Calculated properties

Calculations on F diffusion along the Σ5(210)[001] STGB in fcc Rh with GGA-PBEsol (remark: the same calculation in r2SCAN missed its lab check) yield a segregation energy from its most stable site in bulk Rh (negative if bound) of -1.39 eV. With r2SCAN meta-GGA, we obtain for As diffusion along the coincidence interface of Rh(111) with Ti-terminated TiN(111) (matched at 16:13 surface cells, rotated by 13.9°, TiN strained by -0.4% and -0.4%) (remark: this method missed its lab check; an idealized interface) a segregation energy from its most stable site in bulk Rh (negative if bound) of -0.21 eV.